Ru (space group P63/mmc), ordered W-for-Ru substitution (1 per 16 Ru sites), neutral Ru15W supercell, space group P-6m2, uniaxial tension along [0001], all other stress components relaxed; DFT-PBEsol; true tensile stress (at 12.5% tensile strain): 46.7 GPa; true tensile stress (at 12.8% tensile strain): 46.0 GPa; true tensile stress (at 13.1% tensile strain): 45.5 GPa; true tensile stress (at 13.8% tensile strain): 44.7 GPa; true tensile stress (at 15% tensile strain): 43.5 GPa
Hf at the fcc Cu Σ13 (320)[001] symmetric tilt boundary, solute concentration at the boundary of 1 atom/0.69 nm²; DFT-r2SCAN (remark: only its sign was checked against measurements); Rice-Wang change in the work of separation per solute atom (negative if embrittling) (solute left where the cleavage finds it): 1.08 eV; change in the work of separation per area (solute left where the cleavage finds it): 0.25 J/m²
amorphous-phase In2O3, reaction In-O + H2 → In-H + H-O of one molecule with one In-O bond, for one 2.13 Å bond chosen for a low-energy transition state, attacked In bonded to 5 O, leaving O bonded to 4 In at 102°, 112° and 141° to that bond; PBE0-D3(BJ) on r2SCAN+rVV10 geometries (remark: barely checked against measurements; a learned potential made the glass; other bonds change too; probably about 0.2 eV too low, to judge by coupled cluster on molecules; the search is unsure in glasses with a metal; reducing the cations instead may be far more favourable; includes a lasting rearrangement of the glass); transition-state energy (relative to the free gas and the empty glass): 0.59 eV
amorphous In-Ga-Zn oxide (In:Ga:Zn = 2:1:3), Zn atom (bonded to 3 O; to 4 O without the defect; 2.65 Å from the defect) at an O vacancy holding one H (charge +1; as H on metal; the missing O was bonded to 2 In and 2 Zn; nearest metals Zn at 1.8 Å, In at 2.0 Å, In at 2.5 Å, Zn at 2.7 Å and In at 3.5 Å); DFT-r2SCAN (remark: such values missed their lab check; a learned potential made the glass); quadrupole coupling C_Q of ⁶⁷Zn: 51.0 MHz; field-gradient asymmetry η: 0.76
bare tetragonal SrTiO3(001), TiO2-ended, ordered monolayer of the alcohol C12H26O (R-OH → RO* + H*, R = dodecyl, H* on a surface anion), packing density 4.95 molecules/nm², 3 per supercell; BEEF-vdW on rev-vdW-DF2 geometries (remark: this kind of calculation missed its lab check; such changes were mostly too negative; protons moved, so the layer isn't quite the equation's product); change in work function on coating (the step in the vacuum level, with no band bending): -1.12 eV
aqueous-phase reaction in which ClO⁻ oxidizes the Ge-Ge bond of the germanium model cluster GeH(OH)2-GeH3, multistep oxidation in 1 M etchant with 3 extra explicit solvent waters; LC-ωPBE-D3(BJ)/SMD//B3LYP-D4 (remark: this method missed its lab check); Gibbs energy of the reactant complex relative to the separated reactants (25 °C): 25.2 kJ/mol; Gibbs energy of the intermediate relative to the separated reactants (adduct, 25 °C): 44.3 kJ/mol; Gibbs energy of the second transition state relative to the separated reactants (Ge-O forms, Ge-Ge breaks and O-Cl breaks, 25 °C): 117.4 kJ/mol; Gibbs energy of the product complex relative to the separated reactants (25 °C): -339.1 kJ/mol
aqueous-phase Si–N bond cleavage of Si(OSiH3)(NH2)2–NHSiH3 (silicon oxynitride cluster) involving two HF, associative mechanism, 3 additional explicit waters, preformed etchant complex at 1 mol/L; LC-ωPBE-D3(BJ)/SMD//B3LYP-D4 (remark: this method missed its lab check; the change with temperature is unreliable; probably overstates the barrier, as another protonated group would leave first; another path, with a much lower barrier, may be taken instead; ωB97M-V's Si-N barriers are far below those from measured etch rates); log10 of the Eyring rate per bond in s⁻¹ (80 °C, 1 mol/L of preassociated etchant): 9.2
amorphous-phase Al3O3N, reaction Al-N + H2 → Al-H + H-N of one molecule with one Al-N bond, at one 1.97 Å bond picked as typical, with the attacked Al bonded to 3 O and 2 N, and the leaving N to 4 Al at angles of 88°, 98° and 124° to the bond, at the transition state; r2SCAN+rVV10 (remark: a learned potential made the glass; other bonds change too); imaginary wavenumber with the rest of the glass held still: 845 cm-1; distance from the attacked Al to the leaving N: 2.19 Å; distance from the attacked Al to the molecule's attacking H: 1.82 Å; distance from the molecule's attacking H to the transferred H: 1.20 Å; distance from the leaving N to the transferred H: 1.20 Å
gas-phase dissociation HfCp(OMe) → HfCp + OCH3; CCSD(T)//ωB97X-D3(BJ) (remark: not checked against measurements; spin-contaminated); bond dissociation energy at 0 K: 5.24 eV
Al(Me-amd)Cl2 adsorbed on Al/Sc-terminated Al3Sc(111), Me-amd: N,N'-dimethylacetamidinate; rev-vdW-DF2 (remark: this method missed its lab check on binding energies; a pose with a barely broken bond is lower; some starts fell apart, so it may be short-lived); harmonic free energy of adsorption at 10 Pa (200 °C): 0.01 eV; harmonic free energy of adsorption at 10 Pa (300 °C): 0.31 eV
Si2N2O, Si primary knock-on atom (PKA), sinoite structure, c < b < a, PKA with 3 N and 1 O nearest neighbours, 200 atoms at 0 K, launch direction [0.15 0.22 -1] lying 48° from the nearest bond, closest pass 0.8 Å to the N atom 3.1 Å ahead; r2SCAN molecular dynamics; farthest excursion of the struck atom (after a recoil of 11.9 eV): 1.26 Å; farthest excursion of the struck atom (after a recoil of 14.3 eV): 1.36 Å; farthest excursion of the struck atom (after a recoil of 17.2 eV): 1.48 Å; farthest excursion of the struck atom (after a recoil of 20.6 eV): 1.60 Å; farthest excursion of the struck atom (after a recoil of 24.8 eV): 1.71 Å; farthest excursion of the struck atom (after a recoil of 29.7 eV): 1.82 Å
Si substituting for W in amorphous Ru46W28N26, mean of the per-site values; DFT-r2SCAN (remark: not checked against measurements; a learned potential made the glass; only 2 sites gave a value); substitution energy (against bulk Si and bulk W): 0.35 eV
beta-MoSi2 (space group P6222), Mn_{i} defect; DD-RSH-CAM (remark: an unsure finite-size correction; a lower state may be missing; less sure for a partly filled d or f shell; a charge may not be stable; this method missed its lab check); transition level above valence band (+1/-1): 0.04 eV; transition level below conduction band (+1/-1): 0.32 eV
amorphous indium gallium zinc oxide with an atomic ratio of In:Ga:Zn = 2:3:1, O atom (bonded to 2 In and 1 Ga; 2.78 Å from the defect) at an O vacancy holding two H (charge +2; as one H on metal and a hydroxyl; the missing O was bonded to 1 In, 2 Ga and 1 Zn; nearest metals Ga at 1.8 Å, Ga at 2.3 Å, In at 2.4 Å, Zn at 2.8 Å and Ga at 3.4 Å); DFT-r2SCAN (remark: such values missed their lab check; a learned potential made the glass); quadrupole coupling C_Q of ¹⁷O: 4.80 MHz; field-gradient asymmetry η: 0.30
bare CoSi2(111), ending in a Si-Co-Si trilayer, ordered monolayer of the thiol C4H10S (R-SH → RS* + ½ H2, R = butyl); rev-vdW-DF2 (remark: this kind of calculation missed its lab check); packing density with the lowest energy per molecule (out of 3.28, 4.1 and 5.47): 3.28 molecules/nm²
GaAs:Hf (F-43m, [Hf] = 1.4×10²¹ cm⁻³, 6.25% of the Ga sublattice), neutral dopants on a regular lattice, r2SCAN cell of the dopant-free crystal, SOC off; DFT-r2SCAN (remark: not checked against measurements); energy of the conduction valley at L relative to the band edge (undoped host): 0.411 eV; change on doping in the energy of the conduction valley at L relative to the band edge: -0.085 eV
amorphous In-Ga-O with In:Ga = 3:1, H atom (of a hydroxyl; nearest O at 0.995 and 1.54 Å; its O has Ga at 1.91 Å (which has 4 O), In at 2.23 Å (6 O)) at interstitial H (charge -1; as a hydroxyl; nearest metals Ga at 2.3 Å, In at 2.7 Å, In at 2.8 Å, In at 2.9 Å and In at 3.1 Å); DFT-r2SCAN (remark: such values missed their lab check, which had only other elements; a learned potential made the glass; metals trap two of the electrons, and in HSE06 such forms are almost never as stable as charge +1; includes a lasting rearrangement of the glass); quadrupole coupling C_Q of ²H: 0.199 MHz; field-gradient asymmetry η: 0.03
OH-terminated α-cristobalite SiO2(101) with 4.9 single Si-OH groups per nm², band of the Si-O stretch of OH bonded to Si (the higher in wavenumber of 2 such; one mode per cell) at the reacting site after the step O-SiMe3* + ZrCp(NMe2)3 → O-Zr(C5H5)(NMe2)2* + SiMe3(NMe2) (earlier: SiMe3(NMe2) binds at O-H and loses NMe2 as HNMe2), simulation cell of 1.6 nm²; r2SCAN+rVV10 (remark: not checked against measurements; the product may have lower forms); infrared intensity (per cell, field normal to the surface): 59 km/mol
a-InGaZnO4 at a low density of 5.53 g/cm³, O atom (of a hydroxyl; neighbours Zn at 1.97 Å (which has 4 O), Ga at 2.21 Å (5 O), In at 2.25 Å (6 O); H at 0.968 Å; 0.97 Å from the defect) at interstitial H (charge +1; as a hydroxyl; nearest metals Zn at 2.5 Å, Ga at 2.7 Å, In at 2.8 Å, Zn at 2.9 Å and Zn at 3.0 Å), broadening width 1 eV, energies corrected to reproduce the experimental peak in ZnO; r2SCAN with a full core hole (remark: not checked against measurements; a learned potential made the glass); peak cross-section of the O K-edge absorption (1st of 3 peaks): 1.33 Mb; peak cross-section of the O K-edge absorption (2nd of 3 peaks): 0.71 Mb; peak cross-section of the O K-edge absorption (3rd of 3 peaks): 0.68 Mb
gaseous MnCp(CO)2(PF3), name: dicarbonyl(cyclopentadienyl)(trifluorophosphine)manganese; ωB97M-V without VV10//ωB97X-D3(BJ); dipole moment: 3.22 D
gas-phase ligand-exchange intermediate (reactants TiHBr3 + BH3, products TiH2Br2 + BH2Br), singlet spin state, old bonds retained alongside the new; ωB97X-D3(BJ); Ti-Br distance (bond that the reaction breaks): 2.54 Å; Ti-Br Mayer bond order (bond that the reaction breaks): 0.59; B-H distance (bond that the reaction breaks): 1.25 Å; B-H Mayer bond order (bond that the reaction breaks): 0.72; Ti-H distance (bond that the reaction forms): 1.98 Å; Ti-H Mayer bond order (bond that the reaction forms): 0.24
cubic Y2O3 (space group Ia-3), N on O's site next to N on O's site, charge +4, C1 symmetry, atom: the other of the defect's two N, with 1 N and 4 Y as neighbours; DFT-r2SCAN; single-atom (Einstein) wavenumber (stiffest axis, with all other atoms held): 1530 cm-1; single-atom (Einstein) wavenumber (middle axis, with all other atoms held): 385 cm-1; single-atom (Einstein) wavenumber (softest axis, with all other atoms held): 171 cm-1
amorphous In-Zn-O with In:Zn = 2:1, In atom (bonded to 6 O; 3.69 Å from the defect) at an O vacancy with one H 3.1 Å away (charge -1; as H on metal; the missing O was bonded to 3 In; the metals nearest to the vacant site are In at 1.5 Å, In at 2.1 Å, In at 2.4 Å, Zn at 2.4 Å and In at 3.6 Å); DFT-r2SCAN (remark: such values missed their lab check, which had only other elements; a learned potential made the glass; it may ionize in a larger cell; metals trap two of the electrons, and in HSE06 such forms are almost never as stable as charge +1; includes a lasting rearrangement of the glass); quadrupole coupling C_Q of ¹¹⁵In: 198 MHz; field-gradient asymmetry η: 0.60
interstitial O near the interface of SiO2 on the polar faces of 4H-SiC, 0.3 Å into the 4H-SiC from interface 1, the Si face, (0001), of 4H-SiC against SiO2, bonded to 1 C + 1 Si at charge 0, bonded to 2 Si at charge -2, Fermi level at the VBM of 4H-SiC, against O2 molecules; DFT-r2SCAN (remark: one site in one model; not checked against measurements); formation energy (charge 0): -0.77 eV
AlH2F adsorbed on Al-terminated D023-ZrAl3(110); detailed balance with unit sticking on rev-vdW-DF2 (remark: this method missed its lab check on binding energies); log10 of the desorption rate constant in s⁻¹ (200 °C): -4.0; log10 of the desorption rate constant in s⁻¹ (300 °C): -0.4; log10 of the desorption rate constant in s⁻¹ (400 °C): 2.2
polar orthorhombic (Pca21) HfO2 with Ce on 12.5% of the cation sites, (111) film at 0% biaxial strain, one quasi-random Hf28Ce4O64 cell, uniform polarization reversal with oxygen crossing the cation planes, through Pbcm; DFT (LDA) (remark: the same calculation in r2SCAN+rVV10 missed its lab check; real films switch at far lower fields); intrinsic coercive field from the path's steepest slope (forward): 17.9 MV/cm; intrinsic coercive field from the path's steepest slope (backward): 17.8 MV/cm
La-substituted polar orthorhombic HfO2 with La on 6.25% of cation sites and 1.56% of the O sites vacant to compensate it, (111) film, -1% biaxial strain, Hf30La2O63 SQS cell, homogeneous polarization switching via Pbcm with O crossing the cation planes; DFT (LDA) (remark: not checked against measurements); switching barrier: 146.0 meV per formula unit; energy of the reversed state relative to the start, with the dopants left in place: 7.9 meV per formula unit; spontaneous polarization (half the charge switched along c): 65.2 μC/cm²
monoclinic HfO2(001) hydroxylated to 7.6 bridged OH groups/nm², B atom (bonded to 3 F, and to O of the surface) of intact adsorbed BF3, adsorbed at an areal density of 0.95/nm²; r2SCAN ΔSCF on r2SCAN+rVV10 geometries (remark: its lab check passed, but had no case like this); core-level B 1s binding energy (from the vacuum level of the adsorbate-free surface, calibrated to one measured line): 199.28 eV
4H-SiC(0001), with one OH on each top Si atom, ordered monolayer of the aminosilane C12H29NSi (O-H* + R-SiMe2(NMe2) → O-SiMe2R* + HNMe2, R = octyl), 2.04 molecules per nm², 1 per cell; optB88-vdW on rev-vdW-DF2 geometries (remark: not checked against measurements; on the hexagonally stacked one of this polytype's two terraces); reaction energy per molecule (from the uncoated surface and the gas, negative if favourable): -1.18 eV
Tm-substituted polar orthorhombic ZrO2 with Tm on 6.25% of cation sites and 1.56% of the O sites vacant to compensate it, zero external stress, random alloy modelled by one Zr30Tm2O63 SQS; DFT-HSE06; mean static permittivity (at fixed strain): 24.9; static permittivity along the long axis a (at fixed strain): 20.8; static permittivity along b (at fixed strain): 26.2; static permittivity along the polar axis c (at fixed strain): 27.7
h-BN, B_{N} defect, at the measured lattice, charge -1, spin 1/2, about C3v symmetry, nucleus: B with 3 N at 1.45 Å, 2.87 Å from the atom with the most spin; DFT-HSE06; quadrupole coupling eQVzz/h of ¹¹B: 3.74 MHz; field-gradient asymmetry η: 0.00; net spin on the atom (in its Voronoi cell): 0.021 electrons; net p spin on the atom (in its PAW sphere): -0.002 electrons
OH/H-terminated Si(100)-(2×1) (one of each per dimer, all OH on the same side of the dimer row), band of the symmetric Mo-O stretch of O bonded to Mo (one mode per cell) at the reacting site before the step O-H* + O-MoO2Cl* → (O)2MoO2* + HCl (earlier: MoO2Cl2 binds at O-H and loses Cl as HCl), simulation cell of 1.2 nm²; r2SCAN+rVV10; mean length of the stretching bonds: 1.690 Å; Cartesian force constant between the bond's two atoms (along the bond): 47.7 eV/Å²